- apatite-type Mn₃Ba₅O₁₂Cl: r²SCAN+U energy separation between the spin-up and spin-down valence band maxima 0.03 eV, opposite-spin CBM relative to the overall CBM 0.05 eV
- NpLiNa₂Cl₈ [P2/m, no. 10]: r²SCAN+U energy separation between the spin-up and spin-down valence band maxima 0.04 eV, opposite-spin CBM relative to the overall CBM 1.09 eV
- NbV₅P₆O₂₄ [P1, no. 1]: r²SCAN+U energy separation between the spin-up and spin-down valence band maxima 0.41 eV, opposite-spin CBM relative to the overall CBM 0.03 eV
- Ti₂OF₅ [P3₂21, no. 154]: r²SCAN+U energy separation between the spin-up and spin-down valence band maxima 3.76 eV, opposite-spin CBM relative to the overall CBM 0.45 eV
- GdLa₅N₆ [P1, no. 1]: r²SCAN energy separation between the spin-up and spin-down valence band maxima 0.02 eV, opposite-spin CBM relative to the overall CBM 0.02 eV
- trirutile-type MoLi₂F₆: r²SCAN+U energy separation between the spin-up and spin-down valence band maxima 2.72 eV, opposite-spin CBM relative to the overall CBM 1.16 eV
- Cs2Ce2TeS3 [P3m1]: r²SCAN+rVV10 energy separation between the spin-up and spin-down valence band maxima 0.97 eV, opposite-spin CBM relative to the overall CBM 0.14 eV
- MnTlLi₂Cl₈ [P1̄, no. 2]: r²SCAN+U energy separation between the spin-up and spin-down valence band maxima 0.18 eV, opposite-spin CBM relative to the overall CBM 1.10 eV